DFT results

We ran LDA on AlGaInAs3 (P3m1) and found that its Hill-averaged shear modulus GH is 36.98 GPa, its Young's modulus (Voigt–Reuss–Hill average) is 94.32 GPa, its elastic constant C11 is 124.8 GPa, its elastic constant C12 is 44.51 GPa and its elastic constant C13 is 38.35 GPa.
When Al2NiTi3ZrHf2 (Pm) is calculated with SevenNet-0 (machine-learned potential), the Hill-averaged shear modulus GH is 17.94 GPa, the Young's modulus (Voigt–Reuss–Hill average) is 50.83 GPa, the highest phonon frequency at q = 0 for the cell used in the calculation is 275.4 1/cm and the ΔH_mix relative to Hf3Ti3NiAl2 (Amm2) and Zr3Ti3NiAl2 (Amm2) is 4.454 meV atom⁻¹.
When AlGaS3 (C2/m) is calculated with PET-MAD-S 1.6 (machine-learned potential), the Hill-averaged shear modulus GH is 43.03 GPa, the Young's modulus (Voigt–Reuss–Hill average) is 109.3 GPa, the Poisson's ratio from the Hill-averaged bulk and shear moduli is 0.270, the isotropic aggregate VP is 6.360 km/s, the transverse wave speed cT in a polycrystalline solid is 3.571 km/s and the Debye temperature from elastic constants is 443.5 K.
When CdTe is calculated with PBE, the Hill-averaged shear modulus GH is 13.33 GPa, the Young's modulus (Voigt–Reuss–Hill average) is 35.52 GPa, the elastic constant C11 is 46.22 GPa, the elastic constant C12 is 29.96 GPa, the elastic constant C44 is 18.56 GPa and the Poisson's ratio from the Hill-averaged bulk and shear moduli is 0.333. When it is measured, the shear modulus is 14.2 GPa, the Young's modulus is 38.4 GPa, the C11 is 53.5 GPa (300 K), the C12 is 36.8 GPa (298 K), the C44 is 20.95 GPa (zincblende) and the Poisson's ratio is 0.41 (zincblende).
When TaAgS3 (Pnma) is calculated with PET-OMat-S+D3(BJ) (machine-learned potential), the Hill-averaged shear modulus GH is 15.74 GPa, the Young's modulus (Voigt–Reuss–Hill average) is 40.84 GPa and the Poisson's ratio from the Hill-averaged bulk and shear moduli is 0.297.
We ran PET-OMat-S (machine-learned potential) on Hf3Ru3BiAsP (P-6) and found that its Hill-averaged shear modulus GH is 61.30 GPa, its Young's modulus (Voigt–Reuss–Hill average) is 161.9 GPa, its highest phonon frequency at q = 0 for the cell used in the calculation is 338.8 1/cm, its ΔH_mix relative to Hf3Ru3BiAs2 (P3) and Hf3Ru3BiP2 (P3) is -11.55 meV atom⁻¹, its Poisson's ratio from the Hill-averaged bulk and shear moduli is 0.321 and its isotropic aggregate VP is 4.350 km/s.
When Al4PSbAs2 (I-4) is calculated with GFN1-xTB (tight binding), the Hill-averaged shear modulus GH is 27.61 GPa, the Young's modulus (Voigt–Reuss–Hill average) is 73.21 GPa, the highest phonon frequency at q = 0 for the cell used in the calculation is 400.5 1/cm, the Poisson's ratio from the Hill-averaged bulk and shear moduli is 0.326, the theoretical Vickers hardness (Hv, empirical model) is 4.169 GPa and the isotropic aggregate VP is 5.292 km/s.
When AgNaK4Cl6 (Cmmm) is calculated with PET-OMat-S (machine-learned potential), the Hill-averaged shear modulus GH is 9.22 GPa, the Young's modulus (Voigt–Reuss–Hill average) is 23.55 GPa, the highest phonon frequency at q = 0 for the cell used in the calculation is 198.7 1/cm, the Poisson's ratio from the Hill-averaged bulk and shear moduli is 0.278, the isotropic aggregate VP is 3.561 km/s and the transverse wave speed cT in a polycrystalline solid is 1.975 km/s.
When Zn4Cd2S3Te2Se (Cm) is calculated with MACE-MPA-0 (machine-learned potential), the Hill-averaged shear modulus GH is 18.41 GPa, the Young's modulus (Voigt–Reuss–Hill average) is 48.75 GPa, the highest phonon frequency at q = 0 for the cell used in the calculation is 273.0 1/cm, the ΔH_mix relative to Cd2Zn4S3Te3 (Cm) and Cd2Zn4S3Se3 (Cm) is 25.31 meV atom⁻¹, the Poisson's ratio from the Hill-averaged bulk and shear moduli is 0.324 and the isotropic aggregate VP is 3.793 km/s.
When Nowotny–Juza CdLiAs is calculated with rev-vdW-DF2 (remark: doubtful), the Hill-averaged shear modulus GH is 25.40 GPa, the Young's modulus (Voigt–Reuss–Hill average) is 64.42 GPa, the elastic constant C11 is 75.72 GPa, the elastic constant C12 is 31.55 GPa, the elastic constant C44 is 27.89 GPa and the Poisson's ratio from the Hill-averaged bulk and shear moduli is 0.268.
We ran MACE-MPA-0 (machine-learned potential) on SrCu2N2 (P2/m) and found that its Hill-averaged shear modulus GH is 39.47 GPa and its Young's modulus (Voigt–Reuss–Hill average) is 101.2 GPa.
We ran PET-OMAD-S (machine-learned potential) on GaIn3PSbAs2 (Pm) and found that its Hill-averaged shear modulus GH is 25.18 GPa, its Young's modulus (Voigt–Reuss–Hill average) is 65.36 GPa, its highest phonon frequency at q = 0 for the cell used in the calculation is 309.0 1/cm, its ΔH_mix relative to In3GaPAs3 (Pmm2) and In3GaPSb3 (Pmm2) is 11.24 meV atom⁻¹, its Poisson's ratio from the Hill-averaged bulk and shear moduli is 0.298 and its theoretical Vickers hardness (Hv, empirical model) is 3.802 GPa.